Simulation summary

r2SCAN+rVV10 gives the reaction H2O(g) → OH* + H* (dissociative adsorption; OH goes to the Ge atom and H to the Sn atom) at the two atoms of one dimer (bare Ge and bare Sn) on clean Ge(001)-(2×1) (2.56 nm² surface cell) (remark: this method missed its lab check on barriers) an activation barrier (from the adsorbed state) of 1.18 eV, a transition-state energy (relative to the separated reactants) of 0.51 eV and a reverse barrier of 1.38 eV.

rev-vdW-DF2 gives SiH2I_ad on the CoSi(100) facet terminated by both Co and Si and already bearing I adatoms at an areal density of 5.1 nm⁻² (surface cell area 1.17 nm²) (remark: this method missed its lab check on clean surfaces; the search may have missed a lower arrangement of the layer) a formation energy (against SiH4(g), HI(g) and H2(g)) of -0.66 eV and a change in adsorption energy from the clean surface (positive if weaker) of 2.07 eV.

PBEsol on r2SCAN geometries predicts that one impact of a neutral 50 eV Ar atom on AlN(0001), with NH2 on three in four of the top Al atoms and NH3 on the rest (incident along the normal, on a line that passes 0.88 Å from H 0.5 Å above the top and 0.77 Å from H 0.3 Å above the top, slab at 0 K) (remark: not checked against measurements; a longer run might end differently; one trajectory, not a mean) has a lasting energy change (of the relaxed slab and whatever left it, at rest, over the untouched slab and the free projectile) of 6.98 eV.

PBEsol gives the band of the bend of CH bonded to two C and Ru (mixed with the skeletal bend at CH bonded to two C and Ru; the 4th highest in wavenumber of 4 such; 6 modes per cell) at the reacting site after the step N-H* + Ru(EtCp)(dmpd) → N-Ru(EtCp)* + Hdmpd (dmpd = 2,4-dimethylpentadienyl) on (0001) surface of β-Si3N4 bearing 6.0 NH2 and 6.0 NH per square nanometer (cell area 1.5 nm²) (remark: not checked against measurements; the product may have lower forms; rough, from few k-points) an infrared intensity (per cell, summed over both in-plane directions) of 160 km/mol.

HSE06 on r2SCAN geometries predicts that β-Ga2O3 (C2/m) with Te on 4.17% of the Ga sites (1.6×10²¹ cm⁻³) (periodic array of neutral dopants, site beside 6 O, at the undoped r2SCAN lattice, site symmetry m, no spin-orbit coupling) (remark: not checked against measurements; another form is close in energy, and other methods may prefer it) has a calculated gap between the doped cell's filled and empty bands (at the sampled k-points) of 0.855 eV.

r²SCAN gives Mg on Ga's site next to interstitial F in wurtzite GaN [P63mc] (charge 0, Cs symmetry, local vibrational mode: the highest of 6, mainly a stretch of N-F) a harmonic wavenumber of 806 cm-1, a harmonic wavenumber (²⁶Mg in place of ²⁴Mg at the defect's Mg) of 805 cm-1 and a harmonic wavenumber (¹⁵N in place of ¹⁴N at an N 1.50 Å from the defect's F) of 796 cm-1.

r²SCAN predicts that an O vacancy with added NH near the interface of amorphous HfO2 on amorphous InGa3Zn2O8 (0.7 Å into the amorphous InGa3Zn2O8 from interface 1) (remark: one site in one model; the passivant doesn't stay bonded at the defect; the defect moves or rebonds away from this site; this method missed its lab check) has a O-H bond length (charge state +6) of 0.986 Å, a harmonic O-H stretch wavenumber (charge state +6) of 3365 cm-1, an anharmonic O-H stretch wavenumber (charge state +6) of 3123 cm-1, a harmonic O-D stretch wavenumber (charge state +6) of 2450 cm-1 and an anharmonic O-D stretch wavenumber (charge state +6) of 2321 cm-1.

ωB97M-V/SMD//B3LYP-D4 predicts that the first intermediate in the aqueous cleavage of the Si-N bond of Si(NH2)F2-N(SiH3)2 (a cluster model of silicon nitride) by HF2⁻ with NH4⁺ (3 further explicit waters, etchant at 1 mol/L, its parts already together, associative path; at this point: adduct) has a Si-N Wiberg bond order (bond to the leaving group) of 0.71, an intrinsic atomic orbital charge on the central Si of 1.91 e and an intrinsic atomic orbital charge on the leaving N of -1.33 e.

RPBE//rev-vdW-DF2 gives Ir(CH2CHCH2)(CO)3* → Ir(CO)3* + CH2CHCH2* on Ir(100) (remark: this method puts whole depositions too far uphill) a reaction energy (each species adsorbed separately) of -0.61 eV.

HISS gives a nearest-neighbor C_i–N_Si pair in Si (overall spin moment 0 μB when the defect charge is +1, 1 μB when it is 0) a mass-weighted displacement ΔQ between the charge states (+1/0) of 1.69 amu^½ Å and a largest displacement of an atom between the charge states (+1/0) of 0.29 Å.

PBEsol gives randomly placed Cl atoms on Ni sites in NiAl [Pm-3m] (6.1 per 100 lattice sites, or 12% of the Ni sites) (remark: many defects may have changed form on relaxing) a root-mean-square displacement of the atoms from their lattice sites of 0.28 Å and a largest principal strain against the perfect crystal at equal volume (in any cell, uncertain by up to 2 points) of 2.1 %.

HSE06 predicts that an O atom (bonded to 3 Al at 1.79 to 1.86 Å; 2.5 Å from the defect's centre; 4.6 Å into the amorphous Al2O3 from the interface) at an O vacancy (charge 0; 3.3 Å into the amorphous Al2O3 from the interface) in a stack of a-Al2O3/a-In3GaZn2O8 stack (remark: one small model of the interface) has an intrinsic-atomic-orbital (IAO) charge of O (ground state) of -0.90 e.

PBEsol on r2SCAN geometries predicts that the point defect La_Ti in orthorhombic TiSi [Pnma] (chemical-potential range limited by precipitation of the pure elements or by vacancies forming spontaneously, without other compounds as competing phases) (remark: not checked against measurements) has a solution energy (Ti-rich, La from bulk La) of 3.18 eV and a solution energy (Si-rich, La from bulk La) of 1.47 eV.

HSE06 on r2SCAN geometries predicts that a Zn atom (bonded to 4 O; 3.26 Å from the defect) at an O vacancy (charge 0; the missing O was bonded to 2 In and 2 Zn; nearest metals Zn at 2.1 Å, Zn at 2.2 Å, In at 2.3 Å, In at 2.6 Å and Zn at 3.3 Å) in In-Zn-O in the amorphous phase (In:Zn at. ratio 1:2) (remark: such values missed their lab check; a learned potential made the glass) has a quadrupole coupling C_Q of ⁶⁷Zn of 29.2 MHz.

HSE06 on r2SCAN geometries gives Si3Ge (P-4m2) with Tl on 4.17% of the Si sites (1.5×10²¹ cm⁻³) (ordered alloy, periodic array of neutral dopants, site beside 2 Si and 2 Ge, at the undoped r2SCAN lattice, site symmetry mm2, no spin-orbit coupling) (remark: not checked against measurements; another form is close in energy, and other methods may prefer it; the band is ill-defined at some k-points) a spectral weight kept by the unfolded band (at the Fermi surface) of 63 %, a share of the band on Tl (at the Fermi surface) of 12 % and a share of the band on the replaced atom before doping (at the Fermi surface) of 2.8 %.

transition-state theory with Eckart tunneling on CCSD(T)//ωB97X-D3(BJ) gives the gas-phase ligand exchange via proton transfer SnCl4 + HN(CH3)2 → Sn(N(CH3)2)Cl3 + HCl (remark: the same calculation in ωB97M-V missed its lab check on rates; its basis overbinds saddles with such heavy atoms, so the barrier is probably too low) a log10 of the rate constant in cm³ molecule⁻¹ s⁻¹ (100 °C, high-pressure limit) of -18.7, a log10 of the rate constant in cm³ molecule⁻¹ s⁻¹ (200 °C, high-pressure limit) of -17.8, a log10 of the rate constant in cm³ molecule⁻¹ s⁻¹ (300 °C, high-pressure limit) of -17.2 and a log10 of the rate constant in cm³ molecule⁻¹ s⁻¹ (400 °C, high-pressure limit) of -16.8.